Calculated properties

titanium gallium oxide (TiGa3O6) in #146
functional: DFT-PBEsol
remark: doubtful
density of states within about 0.4 eV of the Fermi level: 0.328 states/eV per atom
spin polarisation near the Fermi level: 88.76 %